First-principles data

| Formula | Symmetry | System | Theory | Remark | Change in the relaxed work of separation per O atom (its segregation energy from the crystal to the new surface, negative if it embrittles) [eV] | Relative change in the relaxed work of separation (from the pure crystal's) [%] | Relaxed work of separation (both faces together) [J/m²] |
|---|---|---|---|---|---|---|---|
| TiN | Fm3̄m, #225 | (100) cleavage through a layer of substitutional O on N sites, areal density of O 2.79 per nm² (1 every 4 planar primitive cells), neutral cell, cut across a 2.12 Å interlayer gap, mixed Ti/N termination on each face | RPBE on rescaled r²SCAN geometries | not checked against measurements | -0.32 | -6.9 | 1.902 |
| Rh | Fm3̄m, #225 | decohesion at a (111) layer of interstitial oxygen atoms, O coverage 4.0 atoms nm⁻² or 1 per 4 primitive 1×1 cells, no net cell charge, cleavage through a 2.19 Å interlayer gap | RPBE on rescaled r²SCAN geometries | not checked against measurements; may be of another magnetic state | -3.21 | -54.8 | 1.654 |